Simulation summary

We ran B3LYP-D4/C-PCM with 12 explicit outer waters on aqueous [Zr(C5H7O2)(OH)(H2O)4]²⁺ (pentagonal bipyramidal, singlet, ligand bound by 2 carbonyl O; ligand, in any protonation state: acetylacetonate) and found that its mean bond length from Zr to the ligand's carbonyl O is 2.138 Å, its average Zr–OH bond length is 1.995 Å, its average Zr–OH₂ bond length is 2.243 Å, its no. of H-bonds donated to outer H₂O is 8 and its nHB accepted from outer-shell waters is 1.